We ran PBEsol on Cu2TlSe2 (copper thallium selenide) (space group #139) and found that its V/N is 20.2 Å³ per atom.

When ScInAlAs3 (space group P3m1) is calculated with LDA, the D(E) averaged from about 0.4 eV below to about 0.4 eV above EF is 0.313 states/eV per atom.

When the (101) surface of CaCo2As2 (space group I4/mmm) (11.2 Å film) is calculated with PBE, the avg. NN distance rNN is 2.417 Å, the height difference between the highest and lowest nuclei in the film is 10.33 Å and the minimum nearest-neighbour distance is 2.218 Å.

When PdNiGaAs (palladium nickel gallium arsenide) (space group #31) is calculated with r2SCAN+rVV10, the theoretical band gap is 0.00 eV.

We ran rev-vdW-DF2 on HfN (hafnium nitride) (space group #194) (biaxially strained by -3% in the (0001) plane) and found that its D(E) averaged from about 0.4 eV below to about 0.4 eV above EF is 0.278 states/eV per atom.

When RuNiGe2 (ruthenium nickel germanide) (space group #31) is calculated with PET-OMat-S (machine-learned potential), the bulk modulus B is 156 GPa.

We ran r2SCAN on Mo(Nb) in ordered LiTa0.5Nb0.5O3 (space group #146) (1/4 substitution) and found that its total magnetization of the cell is 1 μ_B and its maximum local spin moment is 0.484 μ_B.

We ran r2SCAN on the (111) surface of Fe (space group #225) (film 21.6 angstroms in thickness) (remark: doubtful) and found that its D(E) averaged from about 0.2 eV below to about 0.2 eV above EF is 1.730 states/eV per atom.

We ran PET-OMat-S (machine-learned potential) on Sc3Al2InN6 (space group Cm) and found that its formation energy from the elements is -1.23 eV per atom.

We ran r2SCAN+SOC on a neutral H interstitial in W2B (space group I4/mcm) (24-atom cell) and found that its D(E) averaged from about 0.4 eV below to about 0.4 eV above EF is 0.466 states/eV per atom.

We ran LDA on a nanosheet of ordered MgI0.75Br1.25 (remark: doubtful: the cell and its end members may not have kept one structure) and found that its alloy formation energy referenced to the corresponding MgI2 and MgBr2 sheets is 9.575 meV/atom.

We ran PBEsol on a neutral Se-on-Ni antisite in LiAlNi4Se8 (space group I-4m2) (28-atom cell) and found that its D(E) averaged from about 0.4 eV below to about 0.4 eV above EF is 0.601 states/eV per atom.

When Nb(V) (3-fold site) in V5B2Si (space group #69) (1/20 substitution) is calculated with r2SCAN, the D(E) averaged from about 0.4 eV below to about 0.4 eV above EF is 0.402 states/eV per atom.

When the (11-20) surface of ordered In0.5Ga0.5P0.5As0.5 (space group #156) (film 8.1 angstroms in thickness) is calculated with PBEsol, the avg. NN distance rNN is 2.407 Å, the height difference between the highest and lowest nuclei in the film is 6.628 Å and the minimum nearest-neighbour distance is 2.300 Å.

We ran PBE+D3(BJ) on a neutral Se vacancy (site 7 of 7) in Hf3TaSe7Te (space group P3m1) (36-atom cell, from the pure elements) and found that its E_f is 3.69 eV.

When Sb(S) (site 1 of 4) in Zn3S2Se (space group #8) (25% Sb substitution) is calculated with r2SCAN+D4, the theoretical E_gap (HOMO-LUMO) is 0.000 eV.